DFT results

formula & case & functional & remark & ΔE‡ (from an intermediate) [eV] & apparent activation energy (TS relative to the separated reactants) [eV] & reverse barrier height with respect to the products in their adsorbed state [eV] & energetic span of the reaction path, desorption included (largest rise from any state to a later one) [eV] \\
\hline
amorphous SiO$_{2}$ surface with an OH density of 4.1 nm⁻² & reaction O-H* + SiH3(NEt2) → O-SiH3* + HNEt2 (first ligand exchange), 1.45 nm² supercell & HSE06-D3(BJ)//r2SCAN+rVV10 & r2SCAN+rVV10 missed its lab check on barriers; one patch of a glass that a learned potential made & 0.23 & -0.91 & 0.39 & 0.62 \\